Simulation summary

[DD-PBE0 on HSE06 geometries] 4H-SiC (space group P63mc), C on Si's site next to Mg on Si's site, 4H polytype, charge 0, spin 1, on the hexagonal site of Si and the quasi-cubic site of Si, about C1 symmetry, nucleus: Si with 4 C at 1.82 to 1.89 Å, 1.86 Å from the atom with the most spin (remark: the ground state is unsure; the isotropic part lacks core polarization): ²⁹Si Fermi contact term = 19.3 MHz, ²⁹Si anisotropic hyperfine parameter b (with A∥ = a + 2b) = 0.31 MHz